Simulation summary

Crystal & Symmetry & Case & Method & Magnetic moment [μB per atom] \\
\hline
Ir$_{2}$CoZn & P4mm & (110) face, 7.6 Å thick film & r²SCAN & 0.55 \\